Calculated properties

We ran r²SCAN+rVV10 on K4Pa3USe8 (R-3m, #166) and found that its K 3p orbital occupancy per atom is 6.0, its centre of gravity of the occupied K 3p states with respect to the Fermi energy is -15.27 eV, its Pa 6d orbital occupancy per atom is 2.5, its Pa 5f orbital occupancy per atom is 1.8, its centre of gravity of the occupied Pa 5f states with respect to the Fermi energy is -0.91 eV and its U 6d orbital occupancy per atom is 2.2. When NbZnGa2 (I-4m2) is calculated with r2SCAN, the Ga 4p orbital occupancy per atom is 2.3 and the centre of gravity of the occupied Ga 4p states with respect to the Fermi energy is -3.39 eV. When Sr3As14 (P2_1/c, #14) is calculated with r²SCAN+rVV10, the As 4s orbital occupancy per atom is 1.7, the DOS-weighted average of E − E_VBM over occupied As 4s states is -10.26 eV, the As 4p orbital occupancy per atom is 3.5 and the DOS-weighted average of E − E_VBM over occupied As 4p states is -2.80 eV. When Sr2ZrPd3Sb4 (P-4m2, #115) is calculated with r2SCAN, the Zr 4d orbital occupancy per atom is 3.1, the centre of gravity of the occupied Zr 4d states with respect to the Fermi energy is -2.31 eV, the Pd 4d orbital occupancy per atom is 9.4, the centre of gravity of the occupied Pd 4d states with respect to the Fermi energy is -3.30 eV, the Sb 5s orbital occupancy per atom is 1.7 and the centre of gravity of the occupied Sb 5s states with respect to the Fermi energy is -9.87 eV. We ran r2SCAN on CsHg(NO3)Cl2 (P63/mmc) and found that its Cs 5p orbital occupancy per atom is 6.0, its DOS-weighted average of E − E_VBM over occupied Cs 5p states is -6.24 eV, its Hg 5d orbital occupancy per atom is 9.9, its DOS-weighted average of E − E_VBM over occupied Hg 5d states is -5.50 eV, its N 2p orbital occupancy per atom is 1.8 and its DOS-weighted average of E − E_VBM over occupied N 2p states is -7.55 eV. We ran r²SCAN+rVV10 on CsYZnCl6 (P312) and found that its Cs 5p orbital occupancy per atom is 6.0, its DOS-weighted average of E − E_VBM over occupied Cs 5p states is -5.72 eV, its Y 4d orbital occupancy per atom is 1.6, its Zn 3d orbital occupancy per atom is 10, its DOS-weighted average of E − E_VBM over occupied Zn 3d states is -4.55 eV and its Cl 3p orbital occupancy per atom is 5.6. We ran r²SCAN+rVV10 on C10H10CdI2N10 (P-1, #2) and found that its H 1s orbital occupancy per atom is 0.6, its DOS-weighted average of E − E_VBM over occupied H 1s states is -6.79 eV, its I 5p orbital occupancy per atom is 5.6 and its DOS-weighted average of E − E_VBM over occupied I 5p states is -0.78 eV. We ran r2SCAN on La2YCu2 (P4/mbm, #127) and found that its Cu 3d orbital occupancy per atom is 9.7 and its centre of gravity of the occupied Cu 3d states with respect to the Fermi energy is -3.23 eV. When Sc2Ru5GeB2 (P4/mbm, #127) is calculated with r2SCAN, the Sc 3d orbital occupancy per atom is 1.7, the centre of gravity of the occupied Sc 3d states with respect to the Fermi energy is -2.20 eV, the Ru 4d orbital occupancy per atom is 7.4, the centre of gravity of the occupied Ru 4d states with respect to the Fermi energy is -2.42 eV, the Ge 4s orbital occupancy per atom is 1.3 and the centre of gravity of the occupied Ge 4s states with respect to the Fermi energy is -9.58 eV. We ran r²SCAN+rVV10 on Ag2FeSnSe4 (Pmn2_1, #31) and found that its Sn 5p orbital occupancy per atom is 2.0, its Se 4p orbital occupancy per atom is 4.7 and its DOS-weighted average of E − E_VBM over occupied Se 4p states is -3.38 eV. We ran r2SCAN on CdGeN2 (I-42d, #122) and found that its N 2p orbital occupancy per atom is 4.5 and its DOS-weighted average of E − E_VBM over occupied N 2p states is -2.68 eV. When AgPu2S4 (Fd-3m) is calculated with r²SCAN+rVV10, the Ag 4d orbital occupancy per atom is 9.8, the centre of gravity of the occupied Ag 4d states with respect to the Fermi energy is -3.39 eV, the Pu 6d orbital occupancy per atom is 2.2, the Pu 5f orbital occupancy per atom is 5.1, the centre of gravity of the occupied Pu 5f states with respect to the Fermi energy is -1.40 eV and the S 3p orbital occupancy per atom is 4.5. We ran r2SCAN on LaNiCuAl5 (Imm2, #44) and found that its La 5d orbital occupancy per atom is 2.3, its centre of gravity of the occupied La 5d states with respect to the Fermi energy is -2.48 eV, its La 4f orbital occupancy per atom is 0.2, its centre of gravity of the occupied La 4f states with respect to the Fermi energy is -1.63 eV, its Ni 3d orbital occupancy per atom is 8.9 and its centre of gravity of the occupied Ni 3d states with respect to the Fermi energy is -2.48 eV. We ran r2SCAN on MgZr6Zn23 (Fm-3m, #225) and found that its Zr 4d orbital occupancy per atom is 3.9, its centre of gravity of the occupied Zr 4d states with respect to the Fermi energy is -1.85 eV, its Zn 3d orbital occupancy per atom is 10 and its centre of gravity of the occupied Zn 3d states with respect to the Fermi energy is -7.56 eV. We ran r2SCAN on PaPd6Cu (P4/mmm) and found that its Pa 6d orbital occupancy per atom is 3.1, its centre of gravity of the occupied Pa 6d states with respect to the Fermi energy is -3.73 eV, its Pa 5f orbital occupancy per atom is 1.6, its centre of gravity of the occupied Pa 5f states with respect to the Fermi energy is -2.64 eV, its Pd 4d orbital occupancy per atom is 9.2 and its centre of gravity of the occupied Pd 4d states with respect to the Fermi energy is -3.10 eV. We ran r²SCAN+rVV10 on Ba2GaBiO (P2_1/m, #11) and found that its Bi 6s orbital occupancy per atom is 1.7, its DOS-weighted average of E − E_VBM over occupied Bi 6s states is -10.47 eV, its Bi 6p orbital occupancy per atom is 4.2, its DOS-weighted average of E − E_VBM over occupied Bi 6p states is -1.79 eV, its O 2p orbital occupancy per atom is 5.1 and its DOS-weighted average of E − E_VBM over occupied O 2p states is -4.00 eV. We ran r2SCAN on Sc5Ru4Pb (P4/mmm, #123) and found that its Pb 6p orbital occupancy per atom is 2.9 and its centre of gravity of the occupied Pb 6p states with respect to the Fermi energy is -2.90 eV. When CsLiSO4 (Pnma) is calculated with r2SCAN, the Cs 5p orbital occupancy per atom is 6.0, the DOS-weighted average of E − E_VBM over occupied Cs 5p states is -6.15 eV, the S 3p orbital occupancy per atom is 1.2, the DOS-weighted average of E − E_VBM over occupied S 3p states is -5.92 eV, the O 2p orbital occupancy per atom is 5.0 and the DOS-weighted average of E − E_VBM over occupied O 2p states is -2.55 eV. We ran r2SCAN on ScZrAs2 (I41/amd) and found that its Sc 3d orbital occupancy per atom is 1.9, its centre of gravity of the occupied Sc 3d states with respect to the Fermi energy is -3.08 eV, its Zr 4d orbital occupancy per atom is 3.0, its As 4s orbital occupancy per atom is 1.5, its centre of gravity of the occupied As 4s states with respect to the Fermi energy is -11.61 eV and its As 4p orbital occupancy per atom is 3.9. We ran r²SCAN+rVV10 on I-Cu2MoS4 (I-42m) and found that its Cu 3d orbital occupancy per atom is 9.6, its DOS-weighted average of E − E_VBM over occupied Cu 3d states is -2.60 eV, its Mo 4d orbital occupancy per atom is 5.1, its S 3p orbital occupancy per atom is 4.5 and its DOS-weighted average of E − E_VBM over occupied S 3p states is -3.27 eV. When Y3Ni4Ga4 (Immm) is calculated with r2SCAN, the Ga 4p orbital occupancy per atom is 2.4 and the centre of gravity of the occupied Ga 4p states with respect to the Fermi energy is -2.79 eV. When NbW2MoB4 (Amm2, #38) is calculated with r2SCAN, the Nb 4d orbital occupancy per atom is 4.2, the centre of gravity of the occupied Nb 4d states with respect to the Fermi energy is -3.90 eV, the W 5d orbital occupancy per atom is 4.9, the centre of gravity of the occupied W 5d states with respect to the Fermi energy is -3.99 eV, the Mo 4d orbital occupancy per atom is 5.2 and the centre of gravity of the occupied Mo 4d states with respect to the Fermi energy is -3.81 eV. When TlPbNpCl6 (P-31c, #163) is calculated with r²SCAN+U, the Tl 6s orbital occupancy per atom is 2.0, the DOS-weighted average of E − E_VBM over occupied Tl 6s states is -4.27 eV, the Tl 6p orbital occupancy per atom is 0.6, the Pb 6s orbital occupancy per atom is 2.0, the DOS-weighted average of E − E_VBM over occupied Pb 6s states is -7.22 eV and the Pb 6p orbital occupancy per atom is 1.2. When Ag2PbGaF8 (P2/m, #10) is calculated with r2SCAN, the Ag 4d orbital occupancy per atom is 9.6, the DOS-weighted average of E − E_VBM over occupied Ag 4d states is -1.57 eV, the Pb 6s orbital occupancy per atom is 1.9, the DOS-weighted average of E − E_VBM over occupied Pb 6s states is -5.01 eV, the Pb 6p orbital occupancy per atom is 0.6 and the DOS-weighted average of E − E_VBM over occupied Pb 6p states is -3.99 eV.